Simulation summary

According to HSE06, an As vacancy near the interface of Al2O3 on cation-terminated In0.5Ga0.5As(001) (4.8 Å into the In0.5Ga0.5As from interface 2, the lower cation-terminated (001) face of In0.5Ga0.5As against Al2O3, at a site bonded to 2 Ga + 2 In) (remark: one site in one model; one charge is only metastable; this method missed its lab check) has a vertical charge transition level above the In0.5Ga0.5As VBM (charge +1 → 0) of 0.97 eV, a reorganization energy in the final charge state, q = +1 → 0 of 0.21 eV, a vertical charge transition level above the In0.5Ga0.5As VBM (charge 0 → +1) of 0.51 eV, a reorganization energy in the final charge state, q = 0 → +1 of 0.25 eV and a ΔQ (+1/0) of 4.7 amu^½ Å.